DFT results

Calculations on tricarbonyl(trimethylenemethane)ruthenium adsorbed on a full inhibitor layer of pentanenitrile (bound by BuCN → C5H8N* + ½ H2; 2.8 per nm²) on bare (100) face of TiN (supercell area 1.78 nm², p_gas = 10 Pa) with transition-state theory on rev-vdW-DF2//r²SCAN+rVV10 (remark: not checked against measurements; its electronic state is in doubt; with estimated vibrations) yield a log10 of the fractional coverage of physisorbed or chemisorbed intact molecules in equilibrium with the gas at 250 °C, not counting reactions of -8.5.

With transition-state theory on optB88-vdW//r²SCAN+rVV10, we obtain for MoO2Cl2 adsorbed on a full inhibitor layer of bis(dimethylamino)dimethylsilane (bound by SiMe2(NMe2)2 → SiC4H12N* + C2H6N*; 1.3 per nm²), less one molecule per cell, on clean distorted cubic-phase TaN(100) (simulation cell cross-section 1.54 nm²) (remark: not checked against measurements; its electronic state is in doubt; the ideal slab's distortion is peculiar to this cell; with estimated vibrations) a kB T² d ln k_des/dT for molecular desorption at 400 °C of 6.10 eV, a lg(k_des/s⁻¹), molecular desorption, T = 250 °C of -39.0, a lg(k_des/s⁻¹), molecular desorption, T = 400 °C of -25.9 and a lg(k_des/s⁻¹), molecular desorption, T = 550 °C of -17.6.

With transition-state theory on rev-vdW-DF2//r²SCAN+rVV10, we obtain for the reaction Ru(tmm)(CO)3 → Ru(CO)3* + tmm* (Ru(tmm)(CO)3 = tricarbonyl(trimethylenemethane)ruthenium) on (110)-oriented Mo with a (2×1) superstructure of O in threefold hollows (one O per two surface Mo atoms) (supercell area 1.12 nm², p_gas = 10 Pa) (remark: this method missed its lab check on sticking probabilities; a lower, reacted state exists; crowded by its periodic images; the product can fall back, so it assumes a further step that takes 1 s; with estimated vibrations) a log10 of the net rate per site in s⁻¹ at 150 °C, ignoring competing reactions of -5.8, a log10 of the net rate per site in s⁻¹ at 250 °C, ignoring competing reactions of -7.7, a log10 of the net rate per site in s⁻¹ at 350 °C, ignoring competing reactions of -8.9 and a log10 of the net rate per site in s⁻¹ at 450 °C, ignoring competing reactions of -9.7.

Calculations on the reaction Hf(NMe2)4 → HfC8H24N4(H)* (in which the surface's O-H bond parts, with what it took from the surface in brackets; Hf(NMe2)4 = tetrakis(dimethylamido)hafnium) at a full inhibitor layer of imidazole (bound by imidazole + OH* → C3H3N2* + H2O; 3.3 per nm²), less one molecule per cell, on non-crystalline HfO2 with 6.7 surface OH groups per square nanometer (simulation cell cross-section 1.19 nm²) with optB88-vdW//r²SCAN+rVV10 (remark: not checked against measurements; one patch of a glass that a learned potential made) yield a ΔE_rxn (separated reactants → adsorbed products) of -2.37 eV.

With transition-state theory on optB88-vdW//r²SCAN+rVV10, we obtain for bis(hexafluoroacetylacetonato)copper adsorbed on a full inhibitor layer of aniline (bound by aniline → C6H6N* + ½ H2; 1.9 per nm²), less one molecule per cell, on bare Ru(0001) (1.57 nm² cell, gas at 10 Pa) (remark: not checked against measurements; with estimated vibrations) a log10 of the fractional coverage of physisorbed or chemisorbed intact molecules in equilibrium with the gas at 250 °C, not counting reactions of 0.0.

With transition-state theory on r²SCAN+rVV10, we obtain for the reaction C4H10O3P* + H2O → BuPO3H2 + OH* at a full inhibitor layer of butylphosphonic acid (bound by BuPO3H2 → PC4H10O3* + ½ H2; 4.8 per nm²) on Pt(111) (clean surface) (supercell area 1.67 nm², p_gas = 10 Pa) (remark: this method missed its lab check on layers' densities and losses; a higher saddle may lie on the way) an Arrhenius activation energy for reaction from the adsorbed state (250 °C) of 1.37 eV, a log10 of the frequency factor for reaction of the adsorbed molecule in s⁻¹ at 250 °C of 12.2, a log10 k_fwd (k_fwd in s⁻¹, adsorbed reactant) at 250 °C of -1.0, a log10 kr (reverse reaction, kr in s⁻¹) at 250 °C of 8.6 and a decadic logarithm of the reaction probability per incident molecule at 250 °C of -18.3.

Calculations on the reaction O-H* + Ru(tmm)(CO)3 → O-Ru(CO)3(tmm·H)* (Ru(tmm)(CO)3 = tricarbonyl(trimethylenemethane)ruthenium) at a full inhibitor layer of ethanol (bound by EtOH + OH* → C2H5O* + H2O; 3.4 per nm²) on amorphous MoO3 with 4.1 OH per nm² (a model of molybdenum's native oxide) (1.46 nm² cell) with r²SCAN+rVV10 (remark: not checked against measurements; one patch of a glass that a learned potential made) yield a ΔE_rxn (separated reactants → adsorbed products) of -1.22 eV.

Calculations on the reaction [C4H9S]* + Si(OH)(OtBu)3 → OH* + [C4H9S]Si(OtBu)3 (Si(OH)(OtBu)3 = tris(tert-butoxy)(hydroxy)silane) at a full inhibitor layer of butanethiol (bound by BuSH → C4H9S* + ½ H2; 6.1 per nm²) on bare W(110) (1.48 nm² cell, gas at 10 Pa) with transition-state theory on rev-vdW-DF2//r²SCAN+rVV10 (remark: not checked against measurements; a surface atom is drawn up, over an unknown barrier; an inhibitor lifts off the surface, over an unknown barrier; from a constrained structure, not a true saddle; with estimated vibrations) yield a log10 k_fwd (k_fwd in s⁻¹, adsorbed reactant) at 250 °C of -104.3.

With transition-state theory on rev-vdW-DF2//r²SCAN+rVV10, we obtain for the reaction O-H* + Ir(MeCp)(chd) → O-Ir(MeCp)(chd·H)* (Ir(MeCp)(chd) = (1,3-cyclohexadiene)(methylcyclopentadienyl)iridium) at a full inhibitor layer of (dimethylamino)trimethylsilane (bound by SiMe3(NMe2) + H* → SiC3H9* + C2H7N; 0.7 per nm²) on methylated amorphous SiO2 (a model of SiOCH), with 2.8 Si-CH3 and 1.4 OH per nm² (1.45 nm² cell, gas at 10 Pa) (remark: not checked against measurements; one patch of a glass that a learned potential made; the product can fall back, so it assumes a further step that takes 1 s; the slab may have a lower form; with estimated vibrations) a log10 of the net rate per site in s⁻¹ at 150 °C, ignoring competing reactions of -19.4, a log10 of the net rate per site in s⁻¹ at 250 °C, ignoring competing reactions of -17.9 and a log10 of the net rate per site in s⁻¹ at 350 °C, ignoring competing reactions of -17.5.

Calculations on MoCl5 adsorbed on a full inhibitor layer of (dimethylamino)trimethylsilane (bound by SiMe3(NMe2) + H* → SiC3H9* + C2H7N; 2.3 per nm²), less one molecule per cell, on rutile SnO2(110) bearing 4.7 on-top (terminal) OH and 4.7 bridging OH per square nanometre (simulation cell cross-section 1.29 nm²) with transition-state theory on r²SCAN+rVV10 (remark: not checked against measurements; sensitive to the slab's thickness; with estimated vibrations) yield a kB T² d ln k_des/dT for molecular desorption at 400 °C of 1.42 eV, a log10 of the frequency factor for molecular desorption in s⁻¹ at 400 °C of 17.6, a lg(k_des/s⁻¹), molecular desorption, T = 250 °C of 3.8, a lg(k_des/s⁻¹), molecular desorption, T = 400 °C of 6.9 and a lg(k_des/s⁻¹), molecular desorption, T = 550 °C of 8.9.

With rev-vdW-DF2//r²SCAN+rVV10, we obtain for the reaction HfCl4 → HfCl3* + Cl* at a full inhibitor layer of 3-hexyne (bound by hexyne → C6H10*; 0.6 per nm²) on amorphous-like RuO2 layer on Ru(0001) with 3.8 surface OH per nm² (modelling Ru's native oxide) (simulation cell cross-section 1.57 nm²) (remark: not checked against measurements; its electronic state is in doubt; one patch of a glass that a learned potential made) a transition-state energy relative to the separated reactants of -1.82 eV, a transition-state energy relative to the adsorbed state of 0.32 eV, a shift of the transition-state energy by the inhibitor, inhibited less uninhibited surface, each at its best site of -0.17 eV and a ΔE_rxn (separated reactants → adsorbed products) of -1.82 eV.

With optB88-vdW//r²SCAN+rVV10, we obtain for the reaction C4H11O3Si* + H2O → Si(nBu)(OH)3 + OH* at a full inhibitor layer of butyltrihydroxysilane (bound by Si(nBu)(OH)3 → SiC4H11O3* + ½ H2; 5.4 per nm²) on Cu(111) (clean surface) (simulation cell cross-section 1.48 nm²) (remark: r2SCAN+rVV10 missed its lab check on layers' densities and losses) a ΔE_rxn (separated reactants → adsorbed products) of 0.36 eV, a reaction energy from the separated reactants to the separated products of 1.59 eV and a ΔE_des (gaseous product) of 1.23 eV.

Calculations on the reaction N-H* + HfCl4 → N-HfCl3* + HCl at a full inhibitor layer of phenol (bound by phenol → C6H5O* + H*; 1.7 per nm²) on amorphous Si3N4 surface with 4.3 NH2 nm⁻² and 4.3 NH nm⁻² (supercell area 1.16 nm², p_gas = 10 Pa) with transition-state theory on ωB97M-V//r²SCAN+rVV10 (remark: not checked against measurements; its edge-sharing tetrahedra may be unusually reactive; one patch of a glass that a learned potential made; the slab has a lower form; with estimated vibrations) yield a log10 of the net rate per site in s⁻¹ at 150 °C, ignoring competing reactions of 4.1, a log10 of the net rate per site in s⁻¹ at 250 °C, ignoring competing reactions of 4.1 and a log10 of the net rate per site in s⁻¹ at 350 °C, ignoring competing reactions of 4.1.